First-principles data

DFT (r2SCAN) predicts that Fe4 Ge2 Tm1 (P4₂/mnm) has a net moment of the non-4f electrons of 9.82 μB per formula unit, a magnetisation excluding the 4f contribution of 1.10 T and a Fermi-level spin polarization in percent (4f moments excluded) of -33.
DFT (r2SCAN) gives Co5 Fe2 Ni1 (I4/mmm) a Fe 3d electron count per atom (filled states) of 6.7, a centroid of the occupied Fe 3d PDOS (E_F = 0) of -3.08 eV, a Co 3d electron count per atom (filled states) of 7.8, a centroid of the occupied Co 3d PDOS (E_F = 0) of -2.73 eV, a Ni 3d electron count per atom (filled states) of 8.8 and a centroid of the occupied Ni 3d PDOS (E_F = 0) of -2.30 eV.
DFT (r2SCAN) predicts that Hf1 Ir3 Sc2 (Cmmm) has a volume of 16.9 Å3/atom.
r2SCAN shifted to the HSE06 gap predicts that F8 Hg2 In1 Tl1 (P1̄) has a RI (long-wavelength limit) of 1.75, a high-frequency dielectric constant of 3.06, a n(589 nm) of 1.81, a long-wavelength refractive-index anisotropy of 0.087, a 589 nm birefringence of 0.093 and a reciprocal dispersive power of 15.
DFT (r2SCAN) gives Zr2ZnGa9 (P4/mmm) a Ga 4p electron count per atom (filled states) of 2.0 and a centroid of the occupied Ga 4p PDOS (E_F = 0) of -4.21 eV.
DFT (r2SCAN) gives Ir2 Si1 Sn1 (Pmmn) an average Bader charge of Ir of -1.21 e, an average Bader charge of Sn of 0.88 e and an average Bader charge of Si of 1.54 e.
DFT (r2SCAN) predicts that Al1 Pd3 Si4 Sr2 (P4̄m2) has a plasma energy ħω_p of 4.84 eV, a root-mean-square Fermi velocity of 7.01 ×10⁵ m/s, a ρλ of 15.1 ×10⁻¹⁶ Ω m², a minimum plasma frequency of 3.19 eV, a Drude plasma energy (maximum over directions) of 5.48 eV and a ρλ product along the best axis of 12.0 ×10⁻¹⁶ Ω m².
DFT (r2SCAN) predicts that Ag3 In1 Sr2 (Cm) has an unscreened Drude plasma energy of 3.32 eV, a minimum principal-axis bare plasma energy ħω_p,min of 2.67 eV, a first (lowest) plasmon energy of 8.34 eV, a Q_LSP (−ε′/ε″) at 633 nm of 0.53, a solar absorptance at zero transmittance of 34 % and a luminous transmittance of a 10 nm thick film of 34 %.